First-principles data

At the r2SCAN level, ZnGe(BO3)2 (space group R-3) (temperature: 300, grain: 20) shows a lattice thermal conductivity κL in the c direction at 300 K from the phonon BTE with the r2SCAN functional of 8.77 W/m-K.

According to r2SCAN, Ag2CrF6 (space group P321, No. 150) has a shear modulus G of 12 GPa and a Young modulus of 34 GPa.

According to r2SCAN, TbTeF (space group P213, No. 198) has a density ρ of 7.50 g/cc and a formation energy ΔEcp relative to the most competing phases of 75 meV/atom.

At the r2SCAN level, pyrite-type MgTe2 (space group Pa-3) (carriers: holes, per-atom: 0.1) shows a r2SCAN superconducting transition temperature at a doping of 0.1 holes per atom of 0.0 K, a r2SCAN superconducting transition temperature from anisotropic theory with 0.1 holes per atom of 0.0 K, a r2SCAN electron-phonon coupling constant λ at a doping of 0.1 holes per atom of 0.23 and an ω_log (r2SCAN, 0.1 holes/atom) of 11.8 meV.

At the r2SCAN level, rock-salt hafnium monocarbide shows a phonon-limited resistivity at 300 K along the most conductive direction (r2SCAN) of 12.98 μΩ·cm, a resistivity ratio of the least conductive to the most conductive direction at the r2SCAN level of 1.00, a phonon-limited resistivity at 77 K from the Ziman formula (r2SCAN) of 0.96 μΩ·cm, a phonon-limited temperature coefficient of resistivity α (300 K) of 0.509 % per K, a τ_Drude (300 K, r2SCAN) of 27.9 fs and a r2SCAN plasma frequency of 3.67 eV.

According to Boltzmann equation in r²SCAN, Ca2Te7O16 (space group C2, No. 5) (temperature: 300) has a lattice thermal conductivity (κxx + κyy + κzz)/3 at 300 K in r2SCAN of 0.70 W/m-K, a r2SCAN BTE phonon thermal conductivity κph in the direction of poorest heat conduction at 300 K of 0.57 W/m-K, a ratio of largest to smallest principal lattice thermal conductivity at 300 K from the phonon Boltzmann equation at the r²SCAN level of 1.50, a r2SCAN Boltzmann-equation mean phonon linewidth relative to frequency at 300 K of 6.51 % and a wave-like tunneling fraction of the lattice thermal conductivity at 300 K from the Boltzmann transport equation with r2SCAN of 56.45 %.

At the r2SCAN level, MnIr2Se4 (space group Fd-3m) (temperature: 300) shows a 4-phonon to total scattering rate ratio for heat-carrying modes (phonon BTE, r2SCAN, 300 K) of 4.0 % and a phonon mean free path at which the normalized cumulative κL reaches 0.5 (BTE with r2SCAN, T = 300 K) of 191.5 nm.

At the r²SCAN's bands fitted to HSE06's (with spin-orbit coupling) level, LiZrPtIn (space group F-43m, No. 216) (temperature: 600, bands: hse06, carriers: holes, doping: 19) shows an Eg of the adopted band structure in HSE06 with spin-orbit interaction of 1.45 eV.

According to r²SCAN+rVV10, the HfGeSe3(001) surface (space group Pnma, No. 62) has an ionisation energy of 5.43 eV.

According to r²SCAN+rVV10, TiPtSi (space group F-43m, No. 216) (temperature: 300) has a lattice thermal conductivity κL in the c direction at 300 K from the phonon BTE with the r2SCAN functional of 30.37 W/m-K.

At the r2SCAN level, Mg2IrTcO6 (space group Pc, No. 7) shows a total magnetic moment per atom of 0.00 μB per atom.

According to r2SCAN, lanthanum hafnium oxide pyrochlore has a lattice contribution to the thermal conductivity along a at 300 K (Boltzmann transport, r2SCAN functional) of 2.75 W/m-K, a lattice thermal conductivity along the b axis at 300 K (BTE, r2SCAN) of 2.75 W/m-K, a lattice thermal conductivity κL in the c direction at 300 K from the phonon BTE with the r2SCAN functional of 2.75 W/m-K, a phonon mean free path at which the normalized cumulative κL reaches 0.5 (BTE with r2SCAN, T = 300 K) of 19.6 nm, an isotopically pure average lattice thermal conductivity at 300 K (r2SCAN, BTE) of 2.75 W/m-K and a 4-phonon to total scattering rate ratio for heat-carrying modes (phonon BTE, r2SCAN, 300 K) of 15.6 %.